Calculated properties

| crystal | symmetry | case | method | remark | valence band maximum below the vacuum level [eV] |
|---|---|---|---|---|---|
| CaMgS2 | Cmcm | (001) surface, 10.9 Å film | HSE06 | - | 5.8 |
| RuI<sub>3</sub> (ruthenium(III) iodide) | P-31m | nanosheet, 1 layer | rVV10 | - | 5.4 |
| Bi<sub>2</sub>Sb<sub>4</sub>Se<sub>3</sub>Te<sub>6</sub> | Cm | nanosheet, 1 layer | HSE06+D3(BJ) | doubtful | 5.4 |
| strontium gallium aluminum sulfide (SrGaAlS<sub>4</sub>) | P4/nbm | (101) surface, 9.2 Å film | TM | - | 6.1 |
| Na<sub>2</sub>ScO<sub>6</sub>I(11-20) surface | R-3 | 5.5 Å film | HSE06 | - | 6.6 |
| copper iridium sulfide (CuIrS<sub>2</sub>) | C2/m | (100) surface, 11.7 Å film | HSE06 | - | 4.3 |
| cesium gold carbide (CsAuC<sub>2</sub>) | P4/mmm | (110) surface, 6.7 Å film | optB88-vdW | - | 4.7 |
| Al2TeSe4 | I4/m | (101) surface, 9.7 Å film | HSE06 | - | 6.2 |